Relaxed structures from a DFT study of one Si atom on free-standing monolayer 1H-MoS2 with two S vacancies, one in each face and as close as they can be

They can include metastable forms, forms that only their symmetry keeps from distorting, and reference structures, such as a clean host or a free molecule. Many lattices were held, and may come from another functional. Learned potentials proposed many of the starting structures, and made any amorphous part.

A sheet (27 Mo, 52 S and 1 Si atoms), relaxed in r2SCAN+rVV10:
80
Lattice="14.2902 8.2505 0 -14.2902 8.2505 0 0 0 17" pbc="T T F"
S -1.568 2.732 6.945
S 1.565 2.732 6.946
S -4.767 2.751 6.919
S 4.764 2.751 6.919
S -9.562 5.519 6.943
S -6.364 5.504 6.908
S -3.177 5.504 6.907
S -0.001 5.461 6.942
S 3.174 5.504 6.909
S 6.361 5.504 6.909
S 9.56 5.52 6.943
S -11.142 8.241 6.945
S -7.937 8.248 6.908
S -1.586 8.239 6.908
S 1.584 8.239 6.91
S 7.934 8.249 6.909
S 11.139 8.241 6.946
S -4.764 8.25 6.902
S 4.762 8.25 6.905
S -6.343 11.009 6.908
S -3.179 10.999 6.908
S -0.001 10.998 6.92
S 3.178 10.998 6.91
S 6.341 11.008 6.909
S -1.583 13.778 6.947
S 1.581 13.777 6.946
Mo -0.002 3.634 8.522
Mo -6.362 3.672 8.468
Mo -3.183 3.686 8.476
Mo 3.179 3.686 8.477
Mo 6.36 3.672 8.469
Mo -11.144 6.433 8.523
Mo -7.941 6.423 8.476
Mo -4.769 6.419 8.464
Mo -1.594 6.412 8.476
Mo 1.592 6.412 8.477
Mo 4.766 6.419 8.467
Mo 7.939 6.424 8.477
Mo 11.141 6.434 8.523
Mo -9.509 9.162 8.476
Mo -6.348 9.17 8.465
Mo -3.176 9.162 8.465
Mo -0.001 9.156 8.469
Mo 3.174 9.162 8.467
Mo 6.346 9.17 8.467
Mo 9.506 9.162 8.477
Mo -4.758 11.915 8.476
Mo -1.603 11.903 8.478
Mo 1.601 11.903 8.478
Mo 4.755 11.915 8.477
Mo -1.69 0.975 8.554
Mo 1.686 0.974 8.553
Mo 0 14.551 8.555
Si 14.287 8.25 9.835
S -4.781 2.76 10.025
S 4.778 2.759 10.026
S -9.524 5.498 10.042
S -6.355 5.503 10.029
S -3.189 5.515 10.034
S -0.002 5.504 10.041
S 3.186 5.514 10.037
S 6.352 5.503 10.03
S 9.523 5.498 10.042
S -4.765 8.25 10.023
S -1.59 8.246 10.029
S 1.588 8.246 10.031
S -7.922 8.253 10.035
S 4.762 8.25 10.025
S 7.919 8.254 10.036
S -6.349 11.001 10.029
S -3.183 10.982 10.036
S -0.001 10.982 10.027
S 3.181 10.982 10.037
S 6.347 11.001 10.03
S -1.637 2.78 10.097
S 1.633 2.778 10.096
S -11.068 8.277 10.097
S 11.065 8.277 10.097
S -1.59 13.696 10.097
S 1.589 13.695 10.098

A sheet (27 Mo, 52 S and 1 Si atoms, net moment 2 μB), relaxed in r2SCAN+rVV10:
80
Lattice="14.2902 8.2505 0 -14.2902 8.2505 0 0 0 17" pbc="T T F"
S -4.753 2.744 6.677
S -1.541 2.667 6.688
S 1.538 2.667 6.688
S 4.751 2.744 6.677
S -9.556 5.517 6.69
S -6.358 5.503 6.678
S -3.168 5.479 6.678
S -0.002 5.467 6.691
S 3.166 5.479 6.678
S 6.356 5.503 6.678
S 9.554 5.516 6.692
S -1.589 8.244 6.679
S 1.585 8.244 6.678
S 4.762 8.25 6.679
S 11.209 8.25 6.687
S -11.213 8.25 6.689
S -7.962 8.254 6.679
S -4.764 8.25 6.68
S 7.96 8.253 6.678
S -6.347 11.004 6.679
S -3.163 11.019 6.68
S -0.002 11.013 6.677
S 3.16 11.018 6.678
S 6.345 11.005 6.678
S -1.541 13.834 6.69
S 1.538 13.835 6.689
Mo -3.16 3.639 8.234
Mo 3.158 3.638 8.234
Mo -6.35 3.666 8.234
Mo 6.348 3.666 8.235
Mo -7.952 6.422 8.238
Mo -4.76 6.409 8.234
Mo -1.588 6.404 8.238
Mo 1.584 6.403 8.238
Mo 4.758 6.409 8.234
Mo 7.95 6.422 8.238
Mo -9.561 9.167 8.235
Mo -6.36 9.168 8.235
Mo -3.172 9.174 8.235
Mo -0.002 9.169 8.235
Mo 3.169 9.174 8.234
Mo 6.359 9.168 8.234
Mo 9.559 9.167 8.234
Mo -4.754 11.925 8.239
Mo -1.573 11.945 8.236
Mo 1.569 11.946 8.235
Mo 4.752 11.925 8.237
Mo -1.475 0.851 8.255
Mo 1.472 0.851 8.256
Mo -0.002 3.619 8.253
Mo -11.157 6.441 8.255
Mo 11.155 6.441 8.254
Mo -0.002 14.799 8.256
S -4.755 2.745 9.789
S -1.567 2.673 9.807
S 1.563 2.674 9.808
S 4.753 2.745 9.789
S -9.545 5.51 9.797
S -6.355 5.501 9.792
S -3.172 5.479 9.793
S -0.001 5.48 9.796
S 3.169 5.479 9.792
S 6.353 5.502 9.792
S 9.543 5.51 9.797
S -1.589 8.247 9.792
S 1.586 8.247 9.792
S 4.762 8.25 9.788
S -11.195 8.269 9.808
S -7.96 8.256 9.793
S -4.765 8.25 9.79
S 7.958 8.257 9.793
S 11.191 8.27 9.807
S -6.35 11.003 9.793
S -3.161 11.015 9.793
S -0.002 11.01 9.789
S 3.159 11.015 9.793
S 6.348 11.002 9.791
S -1.535 13.809 9.808
S 1.532 13.809 9.809
Si 0.004 16.497 10.323
